First-principles data

According to r²SCAN, Br<sub>5</sub>CaClSbTl (P1, no. 1) has a mean nearest-neighbour (NN) distance of bromine for a coordination number of 2 of 2.861 angstrom. According to r2SCAN+rVV10, BrClO<sub>2</sub>Pb<sub>2</sub>Zn (Cm, no. 8) has a mean nearest-neighbour (NN) distance of bromine for a coordination number of 2 of 2.873 angstrom and a mean nearest-neighbour (NN) distance of chlorine for a coordination number of 2 of 2.656 angstrom. At the r2SCAN+D3(BJ) level, CaThIBr5 (P1) shows a mean nearest-neighbour (NN) distance of bromine for a coordination number of 2 of 2.867 angstrom. At the r²SCAN level, CsLiTeBr5Cl (P1) shows a mean nearest-neighbour (NN) distance of bromine for a coordination number of 2 of 2.743 angstrom. According to r2SCAN+D3(BJ), AtBr<sub>3</sub>Hf<sub>4</sub>N<sub>4</sub> (Fmm2, no. 42) has a mean nearest-neighbour (NN) distance of bromine for a coordination number of 2 of 2.739 angstrom. According to r²SCAN, Br<sub>3</sub>Cl<sub>3</sub>GeRbSc (P1, no. 1) has a mean nearest-neighbour (NN) distance of bromine for a coordination number of 2 of 2.726 angstrom. At the r²SCAN level, Br<sub>5</sub>I<sub>3</sub>Pt<sub>4</sub> (P1, no. 1) shows a mean nearest-neighbour (NN) distance of bromine for a coordination number of 2 of 2.464 angstrom. At the r2SCAN+D3(BJ) level, At<sub>3</sub>BrHf<sub>4</sub>N<sub>4</sub> (Fmm2, no. 42) shows a mean nearest-neighbour (NN) distance of bromine for a coordination number of 2 of 2.757 angstrom.